r2SCAN gives LaNi2RuB (space group P4/mmm) a computed electronic band gap of 0.00 eV.
r2SCAN+rVV10 gives Ag2HgGeTe4 (space group I-42m) a reflectance dip wavelength of 580 nm and a reflectance at the local minimum of the reflection spectrum of 28 %.
r2SCAN+U+rVV10 predicts that Ca2AgMnCl8 (space group P2/m) has a computed full band gap of the gapped spin channel of 4.31 eV.
r2SCAN predicts that CuZnO(AsO4) (space group Pnnm) has a bulk modulus B_0 of 74 GPa.
r2SCAN predicts that Nb4ZnGeC2 (space group P-6m2) (remark: metallic, and in good metals electrons carry most of the heat) has an electronic thermal conductivity LσT at room temperature (Wiedemann–Franz) of 8.7 W/m·K, a Pugh's ratio B/G of 1.95, a longitudinal sound velocity v_L of 6.30 km/s, a transverse elastic wave velocity v_t of 3.48 km/s, a mean sound speed of 3.87 km/s, a Debye temperature (Θ_D) of 473 K and a lower limit of lattice thermal conductivity of 1.2 W/m·K.
r2SCAN gives Cu6GaAl (space group Pmm2) a ħω_p (intraband, unscreened) of 8.14 eV, a lowest of the three principal unscreened plasma energies of 7.40 eV, a plasmonic figure of merit −ε′/ε″ at 633 nm of 2.8, a total solar absorptance of an opaque surface of 22 %, a visible light transmission (VLT) through a 10 nm film of 52 % and a mean interband ε″ (800–2500 nm) of 22.
r2SCAN+rVV10 gives SnP2H8Br6 (space group Fm-3m) a m*_DOS (electrons) of 0.37 m_0, an effective density of states for electrons at room temperature of 5.7e+18 per cm³, an E_CB2 − E_CB1 of 3.25 eV, an effective mass of a hole (m*_h) of 2.2 m_0, a m_dh* of 7.5 m_0 and a N_V (300 K) of 5.1e+20 per cm³.
r2SCAN predicts that MgVFe4 (space group F-43m) has a bulk modulus B_0 of 121 GPa.
r2SCAN predicts that HfFe6Si6 (space group P6/mmm) has a magnitude of the spin contribution to the iron magnetic moment in the presence of SOC of 2.26 μ_B.
r2SCAN predicts that TaMo (space group P4/nmm) has a reflectivity (450 nm) of 56 %, a reflectivity (550 nm) of 57 %, a reflectivity (633 nm) of 58 % and a reflectivity (650 nm) of 58 %.
r2SCAN predicts that Mg3Cu8In (space group P3m1) has a ħω_p (intraband, unscreened) of 5.45 eV, a lowest of the three principal unscreened plasma energies of 4.40 eV, a lowest plasmon frequency of 11.51 eV, a plasmonic figure of merit −ε′/ε″ at 633 nm of 1.1, a total solar absorptance of an opaque surface of 22 % and a visible light transmission (VLT) through a 10 nm film of 30 %.
HSE06 predicts that KBaCrO4 (space group Pnma) has a computed electronic band gap of 2.13 eV.
r2SCAN predicts that Ti2Cr3Si (space group P6_3/mmc) has a mean atomic volume of 13.2 Å³ per atom.
r2SCAN+rVV10 gives Mg(ClO3)2·2H2O (space group P2_1/c) an electron effective mass along the b axis of 2.2 m_0, an electron effective mass along a of 2.2 m_0 and an out-of-plane (⊥ ab) electron effective mass m* of 3.9 m_0.
r2SCAN gives Ca5Zn6 (space group Cmmm) a Zn 3d electron count per atom (filled states) of 10 and a DOS-weighted average of E − E_F over occupied Zn 3d states of -7.34 eV.
r2SCAN predicts that Mg3Au (space group P6_3/mmc) has a DOS at the Fermi level (SOC included) of 0.28 per eV per atom.
r2SCAN gives Ta4FeGe (space group P4/mcc) an E_f of -0.20 eV atom⁻¹.
r2SCAN predicts that Zr4CN (space group I4_1md) has a Bader volume averaged over Zr sites of 17.8 Å³, a Bader volume averaged over C sites of 16.0 Å³ and a Bader volume averaged over N sites of 12.8 Å³.
r2SCAN gives ordered BaIn0.5Al3.5 (space group P-4m2) a shear modulus of 35.7 GPa, a Young's modulus E of 87.3 GPa, a Poisson's ratio ν of 0.22, a calculated density of 3.93 g/cm^3, a bulk modulus of elasticity of 52.1 GPa and a universal anisotropy factor A_U of 0.06.
r2SCAN+rVV10 gives Sc2ZrTe4 (space group C2/m) an elastic stiffness C46 of 4.8 GPa.
r2SCAN predicts that CuInHfS4 (space group Imma) has a bulk modulus B_0 of 82 GPa.
r2SCAN predicts that CrThS3 (space group Pnma) has a hole mass along the b-axis of 4.6 m_0, a m*_h,∥c of 6.2 m_0 and a hole effective mass along a of 7.7 m_0.
r2SCAN gives YCu2Zn10 (space group Fmmm) a reflectivity (450 nm) of 62 %, a reflectivity (550 nm) of 61 %, a reflectivity (633 nm) of 63 % and a reflectivity (650 nm) of 63 %.
r2SCAN predicts that MgNiIr (space group Imma) has a shortest Ni–Ni distance of 2.40 Å, a NN Ni–Ir separation of 2.49 Å and a NN Mg–Ir separation of 2.86 Å.
r2SCAN predicts that BaAgGaGe2 (space group I-4m2) has a small-sphere absorption in water over the 400–700 nm range of 13 μm²/μm³ and a small-sphere absorption in water over the 700–1350 nm range of 6.2 μm²/μm³.
HSE06 gives NaLiBaGeS4 (space group I-4) a computed minimum direct band gap of 3.54 eV and a computed band gap including spin-orbit coupling of 3.54 eV.
r2SCAN gives TiNb3Ga2N2 (space group P3m1) a ħω_p (intraband, unscreened) of 3.33 eV, a lowest of the three principal unscreened plasma energies of 1.43 eV, a lowest plasmon frequency of 16.64 eV, a total solar absorptance of an opaque surface of 45 %, a visible light transmission (VLT) through a 10 nm film of 17 % and a hyperbolic window width of 0.00 eV.
r2SCAN predicts that La3Ni4Ga2 (space group C2/m) has a NN Ni–Ga separation of 2.43 Å and a NN La–Ni separation of 2.84 Å.
r2SCAN+rVV10 gives CdAu2Br8 (space group C2/c) a Cd 4d electron count per atom (filled states) of 10, an occupied Cd 4d band centre relative to the VBM of -7.37 eV, an Au 5d electron count per atom (filled states) of 9.2, an occupied Au 5d band centre relative to the VBM of -3.82 eV, a Br 4p electron count per atom (filled states) of 5.3 and an occupied Br 4p band centre relative to the VBM of -1.72 eV.
r2SCAN+rVV10 shifted to the HSE06 gap predicts that C7H19CoN12 (space group P-1) has a refractive index at 589 nm in a direction 49° from the b axis of 1.71, a refractive index for 589 nm light polarised at an angle of 38° to the a-axis of 1.90 and an index of refraction at 589 nm for light polarized 54° from the c-axis of 1.93.
HSE06 gives Sn5O6 (space group P2_1/c) a computed electronic band gap of 2.13 eV.
r2SCAN predicts that Ti2VZnN (space group P4/mmm) has a net spin moment of 0.00 μ_B/atom.